DFT results

When the gas-phase reaction ZrCl3(OtBu) → ZrCl3(OH) + Me2C=CH2 is calculated with ωB97M-V//PBE0-D3(BJ) (remark: not checked against measurements), the Gibbs free energy of reaction at 500 K and 1 bar is -12 kJ mol⁻¹.